Calculated properties

r2SCAN with HSE06 band edges gives a missing oxygen atom (V_O) in Sr₃Ge₂B₆O₁₆ (P1̄, No. 2) (on the 2i (0.33, 0.93, 0.2) site) (remark: further charges may be stable) a transition level above valence band (+2/0) of 3.82 eV and a transition level below conduction band (+2/0) of 2.79 eV. r2SCAN with HSE06 band edges gives a missing molybdenum atom (V_Mo) in Mg₃MoN₄ (Pmn2₁, No. 31) (remark: further charges may be stable) a zero phonon line (electron capture at charge +2) of 2.25 eV, a relaxation energy (electron capture at charge +2) of 0.78 eV, a mean phonon energy (electron capture at charge +2) of 37 meV, a lower bound on the Huang Rhys factor (electron capture at charge +2) of 20.9, a classical barrier to nonradiative capture (electron capture at charge +2) of 0.69 eV and an emission peak if radiative (electron capture at charge +2) of 1.47 eV. r²SCAN predicts that a (101̄0)-oriented CoNb₃S₆ surface (P6₃22, No. 182) (terminated by half a layer of Nb₂S₄, with CoNb₂S₄ beneath) has an outer atoms move out from slab middle (S) of -0.01 Å and an outer atoms move out from slab middle (Nb) of -0.28 Å. r²SCAN predicts that a neutral missing cadmium atom (V_Cd) in Cd₄ZnS₅ (R3m, No. 160) (3a position, fractional coordinates 0, 0, 0.4, cadmium-rich environment) has a formation energy of 3.86 eV. r2SCAN+U gives a (010)-oriented manganese metasilicate surface (C2/c, No. 15) (MnO₂-terminated, with Mn beneath) an outer atoms move out from slab middle (Mn) of -0.26 Å and an outer atoms move out from slab middle (O) of -0.07 Å. r²SCAN gives the (110) surface of antiperovskite Fe3RhN (Pm-3m) (ending in 2 Fe over FeRhN) a work function of 3.90 eV. r2SCAN+rVV10 with HSE06 band edges gives an aluminum substitutional on germanium (Al_Ge) in germanium diselenide (Fdd2, No. 43) (site at 0 0 0, multiplicity 8, Wyckoff letter a) (remark: further charges may be stable) a zero phonon line (electron capture at charge 0) of 1.72 eV, a relaxation energy (electron capture at charge 0) of 0.32 eV, a mean phonon energy (electron capture at charge 0) of 29 meV, a classical barrier to nonradiative capture (electron capture at charge 0) of 1.51 eV, an emission peak if radiative (electron capture at charge 0) of 1.40 eV and an emission width at 300 K (electron capture at charge 0) of 0.32 eV. r²SCAN predicts that the (211) surface of Cu2ScO4 (I41/a) (ending in O over ScO) has a work function of 5.20 eV. r2SCAN with HSE06 band edges predicts that a missing yttrium atom (V_Y) in SrYF₅ (C2/c, No. 15) has a unpaired electrons (charge +2) of 1, a unpaired electrons (charge +1) of 0.00, a unpaired electrons (charge 0) of 1, a unpaired electrons (charge -1) of 2, a unpaired electrons (charge -2) of 1 and a unpaired electrons (charge -3) of 0.00. r²SCAN gives a neutral Fe vacancy in bcc Fe (Im-3m) (Fe-rich) a formation energy of 2.01 eV. Measurements on Fe (α, Im-3m) find a vacancy formation energy of 1.6 eV (paramagnetic). r²SCAN predicts that a (100)-oriented Nb₂VO₆ surface (P4₂/mnm, No. 136) (terminated by 3 O, with Nb₂V beneath) has an outer atoms move out from slab middle (O) of 0.09 Å. HSE06 predicts that hydrogen hopping between interstitial positions in indium phosphide (+1 charge state) has a migration barrier (in all three dimensions) of 1.02 eV.